LaCrTe3 in Pnma by r²SCAN+rVV10 => linear pressure coefficient of E_g -11.7 meV/GPa, calculated dE_g/d ln V 0.71 eV, calculated hydrostatic deformation potential of the lowest direct gap (dE/d ln V) 0.35 eV, d ln μ/d ln V of the magnetic moment μ 0.54, bulk modulus B 60.6 GPa
monoclinic Cu(IO3)2 in P2_1/m by r²SCAN+rVV10 => calculated bandgap 1.08 eV